Simulation summary

Compound, Space group, System, Method, Remark, Result
amorphous oxide with a metal composition of In:Ga:Zn = 1:2:1, -, "O atom (neighbours Ga at 1.81 Å (which has 4 O), Zn at 1.94 Å (5 O), Zn at 2.10 Å (4 O); 3.42 Å from the defect) at interstitial H (charge -1; as H on metal; nearest metals Zn at 1.8 Å, In at 1.9 Å, Zn at 2.8 Å, Ga at 3.0 Å and Zn at 3.2 Å)", LAK ΔSCF on r²SCAN geometries, "not checked against measurements; a learned potential made the glass; usually not the lowest form at this charge; includes a lasting rearrangement of the glass; without the cell's charged background, about 0.2 eV higher per unit of positive charge", O 1s XPS binding energy shift vs. the mean over O atoms in the defect-free film -0.84 eV
F-43m InAs containing 6.6×10²⁰ cm⁻³ of Ge_In defects (3.7% of In sites), -, "without spin-orbit coupling, r2SCAN+rVV10 cell size and shape kept as before doping, periodically spaced neutral dopants", HSE06 on r²SCAN geometries, not checked against measurements, "EV(doped) − EV(undoped) with the host cores aligned -0.043 eV; spectral weight retained by the valence band edge 98 %; VBM weight on Ge 0.3 %; shift of the conduction band minimum on doping, referenced to the host atomic cores -0.312 eV; Bloch character retained by the conduction band edge 80 %; fraction of the conduction band edge state on germanium 7.8 %"
alpha-quartz SiO2, P3221, "Hf on Si's site next to a vacancy of O, charge -1, spin 1/2, about C1 symmetry, nucleus: O with 2 Si at 1.59 to 1.68 Å, 3.82 Å from the atom with the most spin", PBEsol on HSE06 geometries, "a lower, rearranged state exists", isotropic hyperfine interaction with the oxygen-17 nucleus -25.3 MHz; A_dip(¹⁷O) (A∥ = A_iso + 2A_dip) -2.34 MHz; e²qQ/h for ¹⁷O -4.63 MHz; ∫(ρ↑ − ρ↓) dV over the atom's Voronoi cell 0.024 electrons
glassy InGaZnO4, -, "O atom (neighbours Ga at 1.86 Å (which has 4 O), Zn at 1.99 Å (4 O), Zn at 2.03 Å (4 O), In at 2.34 Å (6 O); 2.31 Å from the defect) at interstitial H (charge 0; as H on metal; nearest metals Zn at 1.7 Å, In at 1.9 Å, Ga at 2.8 Å, Zn at 2.8 Å and In at 2.9 Å)", r2SCAN meta-GGA, a learned potential made the glass; the structure isn't a minimum in HSE06; this form is never the stable one in HSE06, isotropic component of the ¹⁷O hyperfine tensor -33.7 MHz; oxygen-17 principal hyperfine parameter A of smallest magnitude -10.0 MHz; ¹⁷O hyperfine principal value (intermediate in magnitude) -10.1 MHz; ¹⁷O hyperfine tensor eigenvalue of greatest magnitude -81.0 MHz
clean Cu(111), -, "C atom (in C2H5S; bonded to 2 H, C and S) of the adsorbed product of the step EtSH → SEt* + H* (EtSH dissociates at a bond to H), areal coverage of 1.14 per square nanometer", r²SCAN+rVV10, the product may have lower forms, C-H bond length (min) 1.09 Å; longest C-H bond distance 1.10 Å; bonded C–C distance 1.51 Å; C–S bond length 1.86 Å; vertical offset Δz from the highest non-H atom of the pre-adsorption surface 3.0 Å
SiCl2N(CH3)2* → SiClN(CH3)2* + Cl* on the Si-terminated TaSi2(10-12) surface, -, -, RPBE//rev-vdW-DF2, not checked against measurements, reaction energy at infinite separation of the adsorbed species -0.01 eV
gaseous WBr3⁻, -, "quintet, anion of: tungsten tribromide", ωB97X-D3(BJ), -, "harmonic frequency ω_1 (of 6 modes, lowest first) 34 cm⁻¹; harmonic frequency ω_2 (of 6 modes, lowest first) 57 cm⁻¹; harmonic frequency ω_3 (of 6 modes, lowest first) 72 cm⁻¹; harmonic frequency ω_4 (of 6 modes, lowest first) 202 cm⁻¹; harmonic frequency ω_5 (of 6 modes, lowest first) 231 cm⁻¹; harmonic frequency ω_6 (of 6 modes, lowest first) 245 cm⁻¹"
Cl on O's site in amorphous In-Ga oxide (In:Ga = 1:2), -, "at an O site originally bonded to Ga at 1.79 Å, Ga at 1.83 Å, Fermi level at the conduction band minimum, against ½Cl2 and ½O2", HISS, a learned potential made the glass; not checked against measurements; one site in one model, E^f (q = +1) 3.15 eV; E^f (q = -1) 2.90 eV